Calculated properties

| Crystal | Symmetry | Theory | Computed direct band gap [eV] |
|---|---|---|---|
| Cu2Mg(PO4)2 | C2 | DFT (r2SCAN) | 1.44 |